## MgSc₂GeO₆ in R3
AM05 results
calculated widest gap near the Fermi level: 4.445 eV
calculated gap between filled and empty levels: 4.445 eV

## PbBrI in Pnma
rMS-RPBEl results
calculated smallest direct gap: 2.994 eV